Computed values

P-doped amorphous SiO2 (PSG) with eight Si atoms for every P atom (simulation cell Si32P4O74), one Xe atom, at one cell's lowest site, centred 3.25 Å from the nearest atom of the undisturbed glass, closest contact Xe to O 3.32 Å; PBE0-D3(BJ) on r2SCAN+rVV10 geometries (remark: not checked against measurements; the glass is a bond-switching model); solution energy (relative to the free gas, negative if bound) -0.38 eV
hydrogenated amorphous silicon carbonitride (SiCN:H) with 39% H (modelled as Si36N22C28H54), one Ne atom, at one cell's lowest site, centred 2.54 Å from the nearest atom of the undisturbed glass, closest contact Ne to H 2.55 Å; r2SCAN on r2SCAN+rVV10 geometries (remark: not checked against measurements; the glass is a bond-switching model); solution energy (relative to the free gas, negative if bound) -0.06 eV
Pt (platinum) (Fm-3m), N_{i}, most stable site, N next to 4 Pt, N taken from N2 gas; r2SCAN+rVV10 on rescaled r2SCAN geometries (remark: the same calculation in r2SCAN missed its lab check on heats of solution; run without spin, though r2SCAN would give the crystal moments); solution energy without ZPE correction 1.93 eV; solution energy including r2SCAN zero-point energy 1.97 eV
extra Cu atom in densified amorphous SiO2, charge +2, Fermi level at mid-gap, mean over cells' lowest sites; r²SCAN (remark: not checked against measurements; the glass is a bond-switching model); solution energy relative to bulk Cu 4.59 eV; formation energy with μ_Cu set to the energy of an isolated Cu atom 0.70 eV
V2AlC (vanadium aluminum carbide) (P6_3/mmc), Co_{V}; r²SCAN (remark: not checked against measurements); dissolution energy of Co with elemental bulk Co and V as reference states 1.77 eV
an extra Ru atom in amorphous Nb2O5, charge 0, mean over cells' lowest sites; DD-PBE0 on r2SCAN geometries (remark: not checked against measurements; a learned potential made the glass; the glass settled further in some cells); formation energy with μ_Ru set to the energy of an isolated Ru atom -3.65 eV
non-crystalline TiO2, one H2O molecule, at one cell's lowest site, centred 2.39 Å from the nearest atom of the undisturbed glass, closest contact H to O 1.56 Å; r2SCAN+rVV10 (remark: not checked against measurements; a learned potential made the glass; for the intact gas, which may also react with the glass); solution energy (relative to the free gas, negative if bound) -0.79 eV; zero-point correction to the dissolution energy 0.12 eV
TiSi2 (Cmcm), O trapped at a vacancy of Si, the lowest of the inequivalent Si sites, O next to 1 Si and 2 Ti, including the vacancy's formation, O taken from H2O with release of H2, removed Si referred to the pure element; PBEsol on rescaled r2SCAN geometries (remark: not checked against measurements); solution energy without ZPE correction 1.93 eV; solution energy including r2SCAN zero-point energy 1.70 eV
Ni3Al (trinickel aluminide) (Pm-3m), fluorine trapped by the aluminum vacancy, F next to 1 Al and 2 Ni, one Ni atom moved from its own site to a site of Al, including the vacancy's formation, F taken from F2 gas, removed Al referred to the pure element; PBEsol on rescaled r2SCAN geometries (remark: not checked against measurements; run without spin, though r2SCAN would give the crystal moments); solution energy without ZPE correction 2.32 eV; solution energy including r2SCAN zero-point energy 2.32 eV
WC (tungsten carbide) (P-6m2), Mo_{W}; optB86b-vdW on r2SCAN geometries (remark: not checked against measurements); dissolution energy of Mo with elemental bulk Mo and W as reference states 0.04 eV
Ta2N (ditantalum nitride) (P-31m), Ti_{Ta}; RPBE on r2SCAN geometries (remark: not checked against measurements); dissolution energy of Ti with elemental bulk Ti and Ta as reference states -0.85 eV
WSi2 (tungsten disilicide) (I4/mmm), La_{W}, rich limits set by the pure elements or spontaneous vacancies, ignoring other compounds; RPBE on r2SCAN geometries (remark: not checked against measurements; may not be converged with the cell's size); solution energy of La under W-rich conditions, relative to bulk La 5.58 eV; solution energy of La under Si-rich conditions, relative to bulk La 4.67 eV